Computed values

| compound | symmetry | method | remark | result |
|---|---|---|---|---|
| V3GeS4O | No. 187 | DFT (PBE) | - | a-axis length 7.078 Å; lattice parameter c 3.577 Å; density 3.955 g/cc; mean nearest-neighbor separation 2.246 Å |
| Ru3Al | No. 71 | r²SCAN+rVV10 | doubtful: it includes the strain energy of another functional's geometry | ΔHf -0.16 eV/atom |